## Sr2AgSc2Ge2VO12 (space group I41/acd)
PBEsol results
density: 4.89 g cm⁻³
decomposition energy ΔEd (compound minus competing phases): 33 meV atom⁻¹

## ZnSrO2 (space group Pnma)
r2SCAN results
density: 5.58 g cm⁻³
decomposition energy ΔEd (compound minus competing phases): -13 meV atom⁻¹
cohesive energy of the solid: 4.54 eV atom⁻¹

## CuIn5Te8 (space group I-4m2)
r²SCAN+rVV10 results
density: 5.78 g cm⁻³
decomposition energy ΔEd (compound minus competing phases): -4 meV atom⁻¹
cohesive energy of the solid: 3.07 eV atom⁻¹

## GaGe2 (space group I41/amd)
r2SCAN results
density: 5.14 g cm⁻³
decomposition energy ΔEd (compound minus competing phases): 81 meV atom⁻¹
cohesive energy of the solid: 3.44 eV atom⁻¹
density of states at the Fermi level: 0.31 per eV per atom